Calculated properties

Compound & System & Functional & Remark & Mean bond length ⟨r⟩ of the stretching bonds [angstrom] & Longitudinal interatomic force constant (Cartesian IFC) of the bond [eV/Å²] \\
\hline
alpha-cristobalite SiO$_{2}$ (101) surface carrying 4.9 × 10¹⁴ single silanols/cm² & band of the antisymmetric C-H stretch of CH2 bonded to C and O (3 modes per cell) at the reacting site after the step O-H* + Hf(OEt)4 → O-Hf(OEt)3* + EtOH, in-plane cell area of 1.6 nm² & r2SCAN+rVV10 & the product may have lower forms & 1.098 & 28.4 \\